DFT results

Within r2SCAN meta-GGA, La3CuO6 in P2/m (temperature: 300 K) is found to have a κph ∥ a of 6.4 W/m·K, a lattice thermal conductivity along [010] of 6.3 W/m·K and a lattice thermal conductivity along [001] of 5.5 W/m·K.

Within r²SCAN+rVV10, AuAl5Te8 in P-42m (at 600 K) is found to have a frequency at which the normalised accumulated lattice thermal conductivity for 100 nm crystallites reaches 50% of 57 cm⁻¹ and a frequency at which the normalised accumulated lattice thermal conductivity for 100 nm crystallites reaches 90% of 275 cm⁻¹.

Within r2SCAN meta-GGA, Hf(CN2)2 (hafnium carbodiimide) in Pbcn is found to have a max. polar LO freq. of 2301 cm⁻¹.

Within r2SCAN meta-GGA, Lu4Ir7Ge6 in Im-3m is found to have an intrinsic resistivity at 300 K of 39.0 micro-ohm cm.